Simulation summary

optB86b-vdW on r2SCAN geometries gives K impurity in TiN (space group Fm-3m, no. 225) (rich limits from the elemental reference phases or the onset of spontaneous vacancy formation, neglecting secondary compound phases) (remark: the same calculation in r2SCAN missed its lab check) an equilibrium activation energy of diffusion by Ti vacancies, from its most stable site (Ti-rich) of 6.12 eV and an equilibrium activation energy of diffusion by Ti vacancies, from its most stable site (N-rich) of 3.60 eV. RPBE on r2SCAN geometries gives K impurity in TiB2 (space group P6/mmm, no. 191) (rich limits from the elemental reference phases or the onset of spontaneous vacancy formation, neglecting secondary compound phases) (remark: the same calculation in r2SCAN missed its lab check; may not be converged with the cell's size; this route is in doubt) an equilibrium activation energy of diffusion by Ti vacancies, from its most stable site (Ti-rich) of 10.07 eV and an equilibrium activation energy of diffusion by Ti vacancies, from its most stable site (B-rich) of 6.96 eV.